First-principles data

1. Co5IrSc6 [Cmmm]: DFT-HSE06 DOS near EF (about ±0.4 eV) 0.350 states/eV per atom, spin polarisation near the Fermi level -12.97 %, maximum local spin moment 1.439 Bohr magnetons
2. stannite Cu2HgGeS4 [I-42m]: SOGGA calculated energy gap between occupied and unoccupied states 0.025 eV
3. YPSe4, Si on the P site in a sheet, 1 in 6: DFT-r2SCAN unit-cell parameter a 6.692 Å, b lattice parameter 6.875 Å, vertical distance between the top and bottom atoms 5.544 Å, mean distance between the dopant and its 4 nearest neighbours 2.271 Å, per-atom area change ΔA/A0 -0.399 %
4. Ag3BrI2 (100) surface [Imm2], 11.3 Å film: DFT-HSE06 CBM depth below vacuum 3.95 eV